DFT results

HfO2 + 6.25 at.% Ce (cation basis), orthorhombic Pbca, antipolar, polar-phase (001) in-plane lattice, ε∥ = -1%, this phase in its lowest-energy epitaxial orientation, single quasirandom Hf30Ce2O64 supercell
functional: r²SCAN+rVV10
mean Ce charge state from Bader partitioning, positive for electron loss: 2.41 e
mean Hf charge state from Bader partitioning, positive for electron loss: 2.73 e
mean O charge state from Bader partitioning, positive for electron loss: -1.35 e

Hf0.5Zr0.5O2 + 6.25 at.% Ce (cation basis), orthorhombic Pbca, antipolar, polar-phase (111) in-plane lattice, ε∥ = +3%, this phase in its lowest-energy epitaxial orientation, single quasirandom Hf15Zr15Ce2O64 supercell
functional: r²SCAN+rVV10
mean Ce charge state from Bader partitioning, positive for electron loss: 2.42 e
mean Hf charge state from Bader partitioning, positive for electron loss: 2.73 e
mean Zr charge state from Bader partitioning, positive for electron loss: 2.69 e
mean O charge state from Bader partitioning, positive for electron loss: -1.35 e